[a mean-field microkinetic model on optB88-vdW//rev-vdW-DF2 (worse than guessing on published processes)] thermal ALD of Ir on Ir(111) from IrH(CO)4, then O3, then H2, doses: 10 Pa for 2 s then 100 Pa for 10 s then 100 Pa for 10 s, with 5 s purges (remark: this model missed its lab check; the model has no sink for the precursor's carbon, so any that stays limits growth; saturation is unsure, as dense layers rebuild the surface): lowest temperature of the ALD window (scanned from 50 to 400 °C) = 50 °C
[a mean-field microkinetic model on optB88-vdW//rev-vdW-DF2 (worse than guessing on published processes)] thermal ALD of Ru on Ru(0001) from Ru(acac)3, then HCOOH, doses: 10 Pa for 2 s then 100 Pa for 10 s, with 5 s purges, acac: acetylacetonate (remark: this model missed its lab check; the model has no sink for the precursor's carbon, so any that stays limits growth): lowest temperature of the ALD window (scanned from 50 to 400 °C) = 375 °C
[a mean-field microkinetic model on rev-vdW-DF2 (worse than guessing on published processes)] thermally driven ALD of rhodium on the (111) face of Rh from successive pulses of Rh(C5H7O2)(CO)₂, HI and H₂, doses: 10 Pa for 2 s then 100 Pa for 10 s then 100 Pa for 10 s, with 5 s purges, acac: acetylacetonate (remark: this model missed its lab check; the model has no sink for the precursor's carbon, so any that stays limits growth; saturation is unsure, as dense layers rebuild the surface; rests on which adsorbates are assumed to crowd each other; the precursor may go on decomposing, so the real window may end far lower; the film may be impure; by-products leave only because the model's crowding weakens their binding): lowest temperature of the ALD window (scanned from 50 to 400 °C) = 200 °C
[a mean-field microkinetic model on rev-vdW-DF2 (worse than guessing on published processes)] thermal ALD of Mo on Mo(110) from Mo(PhEt)2, then O2, then CH3OH, doses: 10 Pa for 2 s then 100 Pa for 10 s then 100 Pa for 10 s, with 5 s purges, PhEt: ethylbenzene (remark: this model missed its lab check; the model has no sink for the precursor's carbon, so any that stays limits growth; saturation is unsure, as dense layers rebuild the surface; rests on which adsorbates are assumed to crowd each other; the precursor may go on decomposing, so the real window may end far lower; the film may be impure): lowest temperature of the ALD window (scanned from 50 to 400 °C) = 175 °C